According to r2SCAN, Ca3La3Al2GaSi3 in C2 has a formation energy per atom of -0.6 eV per atom. At the RPA@r²SCAN level, SrCoO6I in P312 shows a formation energy per atom of -1.4 eV per atom.